formula, system, method, remark, result
the reaction HCOOH* → CHOH* + O* on Rh(211) precovered with 1.7 hfac per nm², "1.78 nm² cell, hfac: hexafluoroacetylacetonate", RPBE//rev-vdW-DF2, the search may have missed a lower arrangement of the layer, activation barrier from the adsorbed reactant 1.31 eV; reverse activation barrier from the separately adsorbed products 1.17 eV
the reaction MoO(OH)I2* → MoO2I2* + H* on Mo(111), -, optB88-vdW//rev-vdW-DF2, "the same calculation in rev-vdW-DF2 missed its lab check; the barrier may be far too high, as the path may not begin at the reactant's lowest pose", activation barrier from the adsorbed reactant 1.74 eV
elementary step CHNH* + * → CNH* + H* on Ru(10-11), -, optB88-vdW//rev-vdW-DF2, the same calculation in rev-vdW-DF2 missed its lab check, activation barrier from the adsorbed reactant 0.83 eV
reaction SiCl2SiCl3* → SiCl3* + SiCl2* on Si-terminated tetragonal MoSi2(112) precovered with 3.2 CH per nm², periodic surface cell of 1.24 square nanometres, optB88-vdW//rev-vdW-DF2, "the same calculation in rev-vdW-DF2 missed its lab check on clean surfaces' barriers; the barrier may be too high, as the path starts above the reactants' lowest state; the surface itself rearranges", activation barrier from the adsorbed reactant 0.95 eV
dissociation of adsorbed Mo(NH₂)I into adsorbed Mo(NH)I and H on Mo/N-terminated β-Mo₂N(001), -, RPBE//rev-vdW-DF2, the program warned about an electronic state, activation barrier from the adsorbed reactant 1.30 eV
cleavage of SiH₃CH₂CHCH₂* into CH₂CHCH₂* and SiH₃* on MnP-type RhSi(011) terminated by Si (axis convention b < a < c), -, RPBE//rev-vdW-DF2, it probably has a faster way to split, activation barrier from the adsorbed reactant 1.80 eV; energy of the transition state relative to the gas-phase reactant 1.70 eV
the reaction C2H5* → CH3CH* + H* on Si-terminated Mo3Si(110), -, RPBE//rev-vdW-DF2, -, activation barrier from the adsorbed reactant 1.03 eV